{"formula": "Co6Hf2B", "sg": "Fm-3m", "case": "under biaxial strain of -1.5% in the (001) plane", "xc": "PBEsol+DMFT", "largest lasting moment of a d shell in the paramagnet [μB]": 0.247, "largest instantaneous moment of a d shell [μB]": 1.414, "mass enhancement of the quasiparticles": 1.519}
{"formula": "NiFe3", "sg": "P2/m", "case": "[100] axis strained uniaxially by +2%", "xc": "PBEsol+DMFT", "largest lasting moment of a d shell in the paramagnet [μB]": 1.939, "largest instantaneous moment of a d shell [μB]": 2.426}
{"formula": "CuPtF4", "sg": "Immm", "xc": "PBEsol+DMFT", "largest lasting moment of a d shell in the paramagnet [μB]": 0.957, "largest instantaneous moment of a d shell [μB]": 0.994}
{"formula": "CrCs4Te4", "sg": "I-42m", "xc": "PBEsol+DMFT", "largest lasting moment of a d shell in the paramagnet [μB]": 2.505, "largest instantaneous moment of a d shell [μB]": 2.913}
{"formula": "Mn6S4SeTe", "sg": "Cm", "xc": "PBEsol+DMFT", "remark": "not the ground state", "largest lasting moment of a d shell in the paramagnet [μB]": 4.818, "largest instantaneous moment of a d shell [μB]": 4.837}
{"formula": "Cu4MnY2As3", "sg": "P-4m2", "xc": "PBEsol+DMFT", "largest lasting moment of a d shell in the paramagnet [μB]": 3.508, "largest instantaneous moment of a d shell [μB]": 3.637}
{"formula": "Ti2Sr2O5", "sg": "Pmmm", "case": "cell parameters taken from Ba2Ti2O5", "xc": "PBEsol+DMFT", "largest lasting moment of a d shell in the paramagnet [μB]": 0.497, "largest instantaneous moment of a d shell [μB]": 1.346, "mass enhancement of the quasiparticles": 1.950}
{"formula": "InCoPd2", "sg": "P4/mmm", "xc": "PBEsol+DMFT", "largest lasting moment of a d shell in the paramagnet [μB]": 1.902, "largest instantaneous moment of a d shell [μB]": 1.982}
{"formula": "TiPt3S3Se5", "sg": "P3m1", "xc": "PBEsol+DMFT", "largest lasting moment of a d shell in the paramagnet [μB]": 0.038, "largest instantaneous moment of a d shell [μB]": 1.456}
{"formula": "Au3AgPd4V4", "sg": "C2", "xc": "PBEsol+DMFT", "largest lasting moment of a d shell in the paramagnet [μB]": 0.953, "largest instantaneous moment of a d shell [μB]": 2.250, "mass enhancement of the quasiparticles": 1.749}
{"formula": "L12 Ni3Pt", "case": "(111) plane strained biaxially by +2%, remaining dimensions unchanged", "xc": "PBEsol+DMFT", "largest lasting moment of a d shell in the paramagnet [μB]": 0.351, "largest instantaneous moment of a d shell [μB]": 1.059, "mass enhancement of the quasiparticles": 2.087}
{"formula": "Ga10NiLa2", "sg": "I4/mmm", "case": "under biaxial strain of +1% in the (100) plane", "xc": "PBEsol+DMFT", "largest lasting moment of a d shell in the paramagnet [μB]": 0.044, "largest instantaneous moment of a d shell [μB]": 0.985, "mass enhancement of the quasiparticles": 1.042}
{"formula": "PbRuLaSi", "sg": "P2_1/m", "case": "[010] axis strained uniaxially by +1%", "xc": "PBEsol+DMFT", "largest lasting moment of a d shell in the paramagnet [μB]": 0.078, "largest instantaneous moment of a d shell [μB]": 1.452, "mass enhancement of the quasiparticles": 1.057}
{"formula": "Ga2NiCo2PtFe2", "sg": "P-4m2", "xc": "PBEsol+DMFT", "largest lasting moment of a d shell in the paramagnet [μB]": 2.443, "largest instantaneous moment of a d shell [μB]": 2.682}
{"formula": "NiPtCoSi3", "sg": "Pmm2", "xc": "PBEsol+DMFT", "largest lasting moment of a d shell in the paramagnet [μB]": 0.104, "largest instantaneous moment of a d shell [μB]": 1.321, "mass enhancement of the quasiparticles": 1.133}
{"formula": "MoRu2TiN4", "sg": "P-3m1", "xc": "PBEsol+DMFT", "largest lasting moment of a d shell in the paramagnet [μB]": 0.447, "largest instantaneous moment of a d shell [μB]": 1.731, "mass enhancement of the quasiparticles": 1.322}
{"formula": "BaMn2NP", "sg": "Cmcm", "case": "at 5 GPa", "xc": "PBEsol+DMFT", "remark": "not the ground state", "largest lasting moment of a d shell in the paramagnet [μB]": 1.815, "largest instantaneous moment of a d shell [μB]": 2.623, "mass enhancement of the quasiparticles": 4.009}
{"formula": "perovskite VSrO3", "xc": "PBEsol+DMFT", "largest lasting moment of a d shell in the paramagnet [μB]": 0.400, "largest instantaneous moment of a d shell [μB]": 1.577, "mass enhancement of the quasiparticles": 1.640}
{"formula": "IrMnHf", "sg": "Imma", "xc": "PBEsol+DMFT", "largest lasting moment of a d shell in the paramagnet [μB]": 1.814, "largest instantaneous moment of a d shell [μB]": 2.599}
{"formula": "NiMn2S4", "sg": "C2/m", "xc": "PBEsol+DMFT", "remark": "not the ground state", "largest lasting moment of a d shell in the paramagnet [μB]": 1.191, "largest instantaneous moment of a d shell [μB]": 2.208, "mass enhancement of the quasiparticles": 2.713}
{"formula": "V3HfO6", "sg": "R-3", "case": "(0001) plane strained biaxially by -2.4%, remaining dimensions unchanged", "xc": "PBEsol+DMFT", "largest lasting moment of a d shell in the paramagnet [μB]": 0.000, "largest instantaneous moment of a d shell [μB]": 1.614}
{"formula": "AlNiTlF6", "sg": "P312", "case": "under biaxial strain of +2.4% in the (0001) plane", "xc": "PBEsol+DMFT", "largest lasting moment of a d shell in the paramagnet [μB]": 1.939, "largest instantaneous moment of a d shell [μB]": 1.954}
{"formula": "PtMnS4", "sg": "C2/m", "xc": "PBEsol+DMFT", "largest lasting moment of a d shell in the paramagnet [μB]": 3.271, "largest instantaneous moment of a d shell [μB]": 3.491}
{"formula": "ScTiAg4", "sg": "P4/mmm", "xc": "PBEsol+DMFT", "largest lasting moment of a d shell in the paramagnet [μB]": 0.558, "largest instantaneous moment of a d shell [μB]": 1.756, "mass enhancement of the quasiparticles": 1.568}